Compound, Symmetry, Case, Theory, Formation energy E_f [eV]
monoclinic BiS2Sb3Te4, Cm, "neutral vacant antimony site (VSb) (site 2 of 3), 30-atom supercell, referenced to the pure elements", PET-OMat-S+D3(BJ) (machine-learned potential), 1.86